First-principles data

YNiAl₂ (Cmcm); DFT (r2SCAN); CIELAB lightness L*: 78; color coordinate a*: -2; b*: 3; C* value in CIELAB color space: 4
MgZnGe (Pnma); DFT (r2SCAN); CIELAB lightness L*: 81; color coordinate a*: 0.00; b*: -6; C* value in CIELAB color space: 6
La4ON3 (Cmmm); DFT (r2SCAN); CIELAB lightness L*: 46; color coordinate a*: -3; b*: -7; C* value in CIELAB color space: 8
ordered SrPt₂Ga₀.₅Al₁.₅ (P4̄m2); DFT (r2SCAN); CIELAB lightness L*: 85; color coordinate a*: -1; b*: 8; C* value in CIELAB color space: 8
UFeGeN (P4/nmm); DFT (r2SCAN); CIELAB lightness L*: 73; color coordinate a*: 0.00; b*: 0.00; C* value in CIELAB color space: 0.00
LaCo₃Si₇ (R3̄c); DFT (r2SCAN); CIELAB lightness L*: 76; color coordinate a*: 0.00; b*: 0.00; C* value in CIELAB color space: 0.00
Zr₄In₃ (P6/mmm); DFT (r2SCAN); CIELAB lightness L*: 78; color coordinate a*: 2; b*: 4; C* value in CIELAB color space: 5
Ni₂CuGa (Pmmn); DFT (r2SCAN); CIELAB lightness L*: 79; color coordinate a*: 2; b*: 6; C* value in CIELAB color space: 7
In3Ga11 (Immm); DFT (r2SCAN); CIELAB lightness L*: 95; color coordinate a*: 0.00; b*: 0.00; C* value in CIELAB color space: 0.00
Ti5Fe4Al (P4/mmm); DFT (r2SCAN); CIELAB lightness L*: 77; color coordinate a*: 1; b*: 2; C* value in CIELAB color space: 3
Zn₃Al₄ (P6/mmm); DFT (r2SCAN); CIELAB lightness L*: 96; color coordinate a*: 0.00; b*: 0.00; C* value in CIELAB color space: 0.00
Rh₂InSi (Pmmn); DFT (r2SCAN); CIELAB lightness L*: 76; color coordinate a*: -1; b*: 6; C* value in CIELAB color space: 6
LaCu₂Zn₃ (P6/mmm); DFT (r2SCAN); CIELAB lightness L*: 79; color coordinate a*: 3; b*: -2; C* value in CIELAB color space: 3
Y4Sb3S (Cmmm); r2SCAN+rVV10; CIELAB lightness L*: 66; color coordinate a*: 0.00; b*: 0.00; C* value in CIELAB color space: 0.00
Sc₂FeRu₃ (R3̄m); DFT (r2SCAN); CIELAB lightness L*: 86; color coordinate a*: -1; b*: 4; C* value in CIELAB color space: 4
Pd3BiP (Pnma); DFT (r2SCAN); CIELAB lightness L*: 80; color coordinate a*: 2; b*: 3; C* value in CIELAB color space: 4